Calculated properties

| compound | symmetry | system | theory | remark | energy of substitution [eV] |
|---|---|---|---|---|---|
| B1 PbSe | - | Ru substitutional on Pb (RuPb), substitution level 1/16 | MACE-MPA-0 (machine-learned potential) | - | 2.55 |
| Co<sub>5</sub>Pd<sub>3</sub> | I4/mmm, no. 139 | Ni substitutional on Co (NiCo) (next to 8 Co and 4 Pd), substitution level 1/20 | DFT-LDA | doubtful: it includes the strain energy of another functional's geometry | -0.09 |
| Zr<sub>2</sub>Pt<sub>2</sub>Se<sub>7</sub>Te | P3m1, no. 156 | Sc substitutional on Zr (ScZr) (site 1 of 2), substitution level 1/6 | r2SCAN+D3(BJ) | - | -0.18 |
| Ca<sub>3</sub>In<sub>4</sub>Ge<sub>2</sub> | P31m, no. 157 | Al substitutional on In (AlIn) (12-fold site), substitution level 1/12 | rev-vdW-DF2 | doubtful: it includes the strain energy of another functional's geometry | 0.07 |